Simulation summary

compound & space group & system & method & density of states within about 0.4 eV of the Fermi level [states/eV per atom] \\
\hline
IrAl$_5$ & R$\bar{3}$c, #167 & on the lattice of CoAl5 & r²SCAN & 0.385 \\
Ti8CN7 & Cmmm & +1% biaxial strain in the (001) plane & PBEsol & 0.397 \\